| Compound | Case | Functional | Remark | Initial-state indium 1s core-electron binding energy minus its mean value in the film without defects [eV] | Initial-state In 1s core-level shift (CLS) from the same atom's binding energy in the pristine structure [eV] |
|---|---|---|---|---|---|
| a-In–Ga–Zn–O with cation ratio In:Ga:Zn = 1:2:1 | In atom (bonded to 6 O; to 5 O without the defect; 3.18 Å from the defect) at interstitial H (charge -1; as a hydroxyl; nearest metals In at 2.7 Å, In at 2.9 Å, Ga at 3.1 Å, Ga at 3.2 Å and In at 3.2 Å) | r2SCAN | not checked against measurements; a learned potential made the glass; metals trap two of the electrons, and in HSE06 such forms are almost never as stable as charge +1; includes a lasting rearrangement of the glass; without the cell's charged background, about 0.2 eV higher per unit of positive charge; with the core hole its sign may differ | -0.22 | -0.05 |
| amorphous InGaZnO4 | In atom (bonded to 5 O; 3.48 Å from the defect) at interstitial H (charge -1; as a hydroxyl; nearest metals Ga at 2.6 Å, Ga at 2.7 Å, In at 2.9 Å, Ga at 3.0 Å and Ga at 3.4 Å) | r2SCAN | not checked against measurements; a learned potential made the glass; metals trap two of the electrons, and in HSE06 such forms are almost never as stable as charge +1; includes a lasting rearrangement of the glass; without the cell's charged background, about 0.2 eV higher per unit of positive charge; with the core hole its sign may differ | 0.17 | 0.04 |
| a-In–Ga–Zn–O with cation ratio In:Ga:Zn = 3:2:1 | In atom (bonded to 6 O; 3.40 Å from the defect) at an O vacancy with one H 3.5 Å away (charge -1; as H on metal; the missing O was bonded to 1 Ga and 3 Zn; the metals nearest to the vacant site are Zn at 1.5 Å, Ga at 1.7 Å, Zn at 2.0 Å, In at 3.3 Å and Ga at 3.5 Å) | r2SCAN | not checked against measurements; a learned potential made the glass; metals trap two of the electrons, and in HSE06 such forms are almost never as stable as charge +1; without the cell's charged background, about 0.2 eV higher per unit of positive charge; with the core hole its sign may differ | 0.13 | 0.11 |
| a-In–Ga–Zn–O with cation ratio In:Ga:Zn = 4:1:1 | In atom (bonded to 6 O; 3.54 Å from the defect) at interstitial H (charge -1; as H on metal; nearest metals Ga at 1.6 Å, In at 2.0 Å, In at 3.1 Å, In at 3.3 Å and In at 3.4 Å) | r2SCAN | not checked against measurements; a learned potential made the glass; usually not the lowest form at this charge; includes a lasting rearrangement of the glass; without the cell's charged background, about 0.2 eV higher per unit of positive charge; with the core hole its sign may differ | -0.32 | 0.13 |
| a-In2O3 | In atom (bonded to 6 O; 3.16 Å from the defect) at an O vacancy holding two H (charge +2; as one H on metal and a hydroxyl; the missing O was bonded to 3 In; nearest metals In at 2.2 Å, In at 2.3 Å, In at 2.4 Å, In at 3.2 Å and In at 3.2 Å) | r2SCAN | not checked against measurements; a learned potential made the glass; without the cell's charged background, about 0.2 eV higher per unit of positive charge; with the core hole its sign may differ | 0.07 | 0.00 |
| a-In–Ga–Zn–O with cation ratio In:Ga:Zn = 3:1:1 | In atom (bonded to 6 O; 3.80 Å from the defect) at interstitial H (charge -1; as H on metal; nearest metals Zn at 1.6 Å, In at 2.3 Å, In at 2.6 Å, Zn at 3.7 Å and Ga at 3.7 Å) | r2SCAN | not checked against measurements; a learned potential made the glass; usually not the lowest form at this charge; includes a lasting rearrangement of the glass; without the cell's charged background, about 0.2 eV higher per unit of positive charge; with the core hole its sign may differ | 0.12 | 0.07 |
| a-In-Ga-O (cation ratio In:Ga = 2:1) | In atom (bonded to 5 O; 2.75 Å from the defect) at interstitial H (charge -1; as a hydroxyl; nearest metals Ga at 2.6 Å, In at 2.7 Å, In at 2.7 Å, In at 2.8 Å and Ga at 3.0 Å) | r2SCAN | not checked against measurements; a learned potential made the glass; it may ionize in a larger cell; metals trap two of the electrons, and in HSE06 such forms are almost never as stable as charge +1; without the cell's charged background, about 0.2 eV higher per unit of positive charge; with the core hole its sign may differ | -0.20 | 0.11 |
| amorphous In-Zn oxide (In:Zn = 5:1) | In atom (bonded to 5 O; 3.68 Å from the defect) at interstitial H (charge +1; as a hydroxyl; nearest metals Zn at 2.4 Å, In at 2.6 Å, In at 2.7 Å, In at 2.8 Å and Zn at 2.8 Å) | r2SCAN | not checked against measurements; a learned potential made the glass; without the cell's charged background, about 0.2 eV higher per unit of positive charge; with the core hole its sign may differ | -0.09 | 0.04 |
| amorphous In-Ga-Zn oxide (In:Ga:Zn = 1:1:2) | In atom (bonded to 6 O; 3.68 Å from the defect) at an O vacancy (charge 0; the missing O was bonded to 1 In, 1 Ga and 2 Zn; nearest metals Ga at 1.6 Å, In at 1.6 Å, Zn at 2.7 Å, Zn at 2.9 Å and Ga at 3.1 Å) | r2SCAN | not checked against measurements; a learned potential made the glass; with the core hole its sign may differ | -0.14 | 0.08 |
| a-In–Ga–Zn–O with cation ratio In:Ga:Zn = 1:3:6 | In atom (bonded to 5 O; 3.01 Å from the defect) at an O vacancy (charge 0; the missing O was bonded to 3 In and 1 Zn; nearest metals In at 2.0 Å, Zn at 2.4 Å, In at 2.5 Å, In at 2.5 Å and In at 3.0 Å) | r2SCAN | not checked against measurements; a learned potential made the glass; it may ionize in a larger cell; with the core hole its sign may differ | -0.27 | -0.20 |
| a-In-Ga-O (cation ratio In:Ga = 1:2) | In atom (bonded to 5 O; 2.99 Å from the defect) at interstitial H (charge -1; as a hydroxyl; nearest metals Ga at 2.5 Å, Ga at 2.6 Å, In at 2.8 Å, In at 3.0 Å and In at 3.1 Å) | r2SCAN | not checked against measurements; a learned potential made the glass; metals trap two of the electrons, and in HSE06 such forms are almost never as stable as charge +1; includes a lasting rearrangement of the glass; without the cell's charged background, about 0.2 eV higher per unit of positive charge; with the core hole its sign may differ | -0.12 | 0.19 |
| a-In-Zn-O (cation ratio In:Zn = 2:1) | In atom (with a share of the trapped electrons; neighbours O at 2.13, 2.13 and 2.33 Å; H at 2.24 Å; nearest metal In at 2.73 Å; 1.71 Å from the defect) at an O vacancy holding one H (charge -1; as H on metal; the missing O was bonded to 3 In; nearest metals In at 1.7 Å, In at 2.3 Å, In at 2.5 Å, In at 3.0 Å and In at 3.0 Å) | r2SCAN | not checked against measurements; a learned potential made the glass; the structure isn't a minimum in HSE06; it may ionize in a larger cell; metals trap two of the electrons, and in HSE06 such forms are almost never as stable as charge +1; without the cell's charged background, about 0.2 eV higher per unit of positive charge; with the core hole its sign may differ | 0.46 | 0.35 |
| a-In–Ga–Zn–O with cation ratio In:Ga:Zn = 2:1:3 | In atom (bonded to 6 O; 3.98 Å from the defect) at an O vacancy holding one H (charge -1; as H on metal; the missing O was bonded to 2 In and 1 Ga; nearest metals In at 1.9 Å, Ga at 1.9 Å, In at 2.4 Å, Zn at 2.6 Å and Zn at 3.3 Å) | r2SCAN | not checked against measurements; a learned potential made the glass; it may ionize in a larger cell; metals trap two of the electrons, and in HSE06 such forms are almost never as stable as charge +1; without the cell's charged background, about 0.2 eV higher per unit of positive charge; with the core hole its sign may differ | 0.14 | 0.01 |
| a-In–Ga–Zn–O with cation ratio In:Ga:Zn = 5:1:3 | In atom (bonded to 6 O; 3.30 Å from the defect) at an O vacancy with one H 3.7 Å away (charge +1; as H on metal; the missing O was bonded to 3 In and 1 Zn; the metals nearest to the vacant site are Zn at 1.6 Å, In at 2.1 Å, In at 2.6 Å, Zn at 3.0 Å and In at 3.0 Å) | r2SCAN | not checked against measurements; a learned potential made the glass; without the cell's charged background, about 0.2 eV higher per unit of positive charge; with the core hole its sign may differ | 0.27 | 0.02 |
| a-In–Ga–Zn–O with cation ratio In:Ga:Zn = 2:1:1 | In atom (with a share of the trapped electrons; neighbours O at 2.13, 2.19, 2.20, 2.27 and 2.37 Å; nearest metal In at 2.87 Å; 1.84 Å from the defect) at an O vacancy with one H 2.6 Å away (charge -1; as H on metal; the missing O was bonded to 3 In; the metals nearest to the vacant site are In at 1.7 Å, In at 1.8 Å, In at 2.3 Å, In at 3.1 Å and Ga at 3.4 Å) | r2SCAN | not checked against measurements; a learned potential made the glass; it may ionize in a larger cell; metals trap two of the electrons, and in HSE06 such forms are almost never as stable as charge +1; without the cell's charged background, about 0.2 eV higher per unit of positive charge; with the core hole its sign may differ | -0.22 | 0.52 |
| a-In-Ga-O (cation ratio In:Ga = 3:1) | In atom (bonded to 7 O; 3.17 Å from the defect) at interstitial H (charge -1; as H on metal; nearest metals In at 1.9 Å, In at 2.0 Å, Ga at 2.7 Å, In at 3.2 Å and In at 3.2 Å) | r2SCAN | not checked against measurements; a learned potential made the glass; usually not the lowest form at this charge; includes a lasting rearrangement of the glass; without the cell's charged background, about 0.2 eV higher per unit of positive charge; with the core hole its sign may differ | 0.36 | 0.04 |
| a-In-Ga-O (cation ratio In:Ga = 1:1) | In atom (bonded to 5 O and 1 H; to 5 O without the defect; 2.04 Å from the defect) at interstitial H (charge -1; as H on metal; nearest metals Ga at 1.6 Å, In at 2.0 Å, Ga at 2.7 Å, In at 2.7 Å and Ga at 3.3 Å) | r2SCAN | not checked against measurements; a learned potential made the glass; usually not the lowest form at this charge; without the cell's charged background, about 0.2 eV higher per unit of positive charge; with the core hole its sign may differ | -0.06 | 0.06 |
| a-In-Zn-O (cation ratio In:Zn = 1:1) | In atom (bonded to 6 O; 3.35 Å from the defect) at interstitial H (charge -1; as a hydroxyl; nearest metals Zn at 2.4 Å, Zn at 2.5 Å, Zn at 2.6 Å, Zn at 2.8 Å and In at 3.3 Å) | r2SCAN | not checked against measurements; a learned potential made the glass; it may ionize in a larger cell; metals trap two of the electrons, and in HSE06 such forms are almost never as stable as charge +1; without the cell's charged background, about 0.2 eV higher per unit of positive charge; with the core hole its sign may differ | -0.05 | 0.06 |
| a-In–Ga–Zn–O with cation ratio In:Ga:Zn = 2:3:1 | In atom (with a share of the trapped electrons; neighbours O at 2.11, 2.17 and 2.20 Å; nearest metal In at 2.98 Å; 2.42 Å from the defect) at interstitial H (charge -1; as a hydroxyl; nearest metals Zn at 2.2 Å, In at 2.4 Å, In at 2.6 Å, In at 2.8 Å and Ga at 3.3 Å) | r2SCAN | not checked against measurements; a learned potential made the glass; metals trap two of the electrons, and in HSE06 such forms are almost never as stable as charge +1; without the cell's charged background, about 0.2 eV higher per unit of positive charge; with the core hole its sign may differ | 0.34 | 0.38 |
| a-In–Ga–Zn–O with cation ratio In:Ga:Zn = 3:1:2 | In atom (bonded to 6 O; to 5 O without the defect; 3.98 Å from the defect) at an O vacancy holding two H (charge +2; as one H on metal and a hydroxyl; the missing O was bonded to 4 In; nearest metals In at 2.1 Å, In at 2.3 Å, In at 2.3 Å, In at 2.6 Å and Ga at 3.5 Å) | r2SCAN | not checked against measurements; a learned potential made the glass; without the cell's charged background, about 0.2 eV higher per unit of positive charge; with the core hole its sign may differ | 0.67 | 0.01 |
| a-In–Ga–Zn–O with cation ratio In:Ga:Zn = 1:3:2 | In atom (with a share of the trapped electrons; neighbours O at 2.17, 2.24, 2.31, 2.40 and 2.61 Å; nearest metal Zn at 2.62 Å; 2.95 Å from the defect) at interstitial H (charge -1; as a hydroxyl; nearest metals Zn at 2.4 Å, Ga at 2.4 Å, In at 2.7 Å, Zn at 2.8 Å and Zn at 2.8 Å) | r2SCAN | not checked against measurements; a learned potential made the glass; metals trap two of the electrons, and in HSE06 such forms are almost never as stable as charge +1; without the cell's charged background, about 0.2 eV higher per unit of positive charge; with the core hole its sign may differ | 0.00 | 0.36 |